compound  space group  theory  K<sub>0</sub> [GPa]
AuCu<sub>4</sub>  I4/m, #87  PET-OMat-S (machine-learned potential)  140